First-principles data

Within r2SCAN+rVV10//rev-vdW-DF2, the surface reaction CH₃OH(ads) + F(ads) → CH₃O(ads) + HF(ads) on Mo(110) bearing 10.7 preadsorbed F per nm² (1.12 nm² surface supercell) (remark: the same calculation in rev-vdW-DF2 missed its lab check on clean surfaces' barriers; an adsorbed state may be short-lived; the layer has a lower arrangement that the search missed) is found to have a reverse activation barrier from the separately adsorbed products of 0.50 eV.